Calculations on RbAuUSeS2 (space group Cmcm) with HSE06 yield a calculated band gap of 2.1 eV.